1. 4H-SiC, silicon vacancy complexed with a magnesium dopant on a silicon site (V(Si)–Mg(Si)), 4H polytype, charge +1, spin 3/2, on the quasi-cubic site of Si and the quasi-cubic site of Si, about C1 symmetry, nucleus: C with 3 Si at 1.85 to 1.87 Å and 1 Mg at 2.20 Å, 3.06 Å from the atom with the most spin: HSE06 (remark: a state with opposed spins is lower; the ground state is unsure) A_iso(¹³C) 18.2 MHz, ¹³C anisotropic hyperfine parameter b (A∥ = a + 2b) 16.7 MHz, spin density integrated over the atom's Voronoi cell 0.544 electrons, PAW-sphere s spin population of the atom 0.017 electrons, p-orbital spin population in the atom's PAW sphere 0.288 electrons
2. cubic diamond (C), native carbon interstitial complexed with a native carbon interstitial (C(i)–C(i)), charge +1, spin 1/2, about C2h symmetry, nucleus: C with 4 C at 1.33 to 1.54 Å, 1.33 Å from the atom with the most spin, mean of 4 alike: PBEsol on HSE06 geometries (remark: not a gapped ground state in this method) A_iso(¹³C) -5.58 MHz, ¹³C anisotropic hyperfine parameter b (A∥ = a + 2b) -1.46 MHz, spin density integrated over the atom's Voronoi cell 0.011 electrons